Computed values

| Formula | Space group | Case | Functional | Remark | Result |
|---|---|---|---|---|---|
| bare Al(111) | - | N atom (bonded to 2 C and Zr, and to Al of the surface; one of 2 alike) of intact adsorbed Zr(NMe2)4, coverage 0.91 per nm² | r2SCAN on r2SCAN+rVV10 geometries | - | ground-state Bader charge of N -1.47 e; net Bader charge of the core-ionized nitrogen atom, core-hole charge included -1.31 e; change in adsorbate Bader electron population from the ground state to the core-hole state (overestimates electron transfer) 0.52 |
| bare alpha-Al2O3 (0001) | - | Si atom (in Cl3Si; bonded to 3 Cl) of the adsorbed product of the step SiCl3* → SiCl2* + Cl* (earlier: Si2Cl6 dissociates at its bond to SiCl3; SiCl3 = trichlorosilyl), coverage 0.73 per nm² | r2SCAN ΔSCF on r2SCAN+rVV10 geometries | its lab check passed, but had no case like this; the product may have lower forms | Si 2p3/2 core-level binding energy (CLBE, from the surface's pre-adsorption vacuum level, aligned to one measured peak) 107.14 eV |
| an N vacancy with added H near the interface of SiO2 on the polar faces of GaN | - | 1.3 Å into the GaN from interface 1, the Ga face, (0001), of GaN against SiO2 | DFT-r2SCAN | one site in one model; the defect moves or rebonds away from this site; includes a wider rearrangement of the stack; an unsure charge correction; its depth differs with its charge; not checked against measurements | dissociation energy for release of a free H atom, defect charge q = +2 in both initial and final states 3.00 eV; Eb vs. free H atom (EF = Ev + Eg/2 in GaN, > 0 if bound) 2.08 eV |
| monoclinic HfO2 | #14 | lutetium at the hafnium position paired with scandium at the hafnium position (Lu_Hf–Sc_Hf), charge -1, spin 1/2, about C1 symmetry, nucleus: O with 1 Sc at 2.10 Å, 1 Hf at 2.20 Å and 1 Lu at 2.24 Å, with the most spin | DFT-HSE06 | this charge is never the stable one | isotropic part of the ¹⁷O hyperfine tensor -42.7 MHz; uniaxial hyperfine constant b of the oxygen-17 nucleus (A∥ = a + 2b) -124 MHz; ¹⁷O quadrupole coupling constant -15.1 MHz; asymmetry parameter η 0.04; Voronoi spin population of the atom 0.846 electrons; Ns↑ − Ns↓ in the atom's PAW sphere 0.011 electrons |